Simulation summary

Within r2SCAN+rVV10 on rev-vdW-DF2 geometries, an ordered monolayer of the carboxylic acid C19H38O2 (R-COOH → RCOO* + H*, R = octadecyl, H* on a surface anion) on clean rutile GeO2(110) (3.74 molecules per nm², 2 per cell) (remark: this kind of calculation missed its lab check; sensitive to the slab's thickness; such changes were mostly too negative) is found to have a change in work function on coating (the step in the vacuum level, with no band bending) of -2.54 eV.